Simulation summary

1. HfMnSb2O8 (Cmmm, #65): HSE06 hybrid DFT maximum magnitude of the atomic-sphere moment μ(Mn) 4.24 Bohr magnetons
2. NaRaScB2O6 (R-3, #148): r2SCAN meta-GGA electric field gradient Vzz at Na 2.29 ×10²¹ V/m², EFG asymmetry (Na) 0.00, size of the Na NMR quadrupolar coupling CQ 5.75 MHz, highest zero-field quadrupole resonance frequency of the Na nuclei 2.87 MHz, electric field gradient Vzz at Ra 17.9 ×10²¹ V/m², EFG asymmetry (Ra) 0.00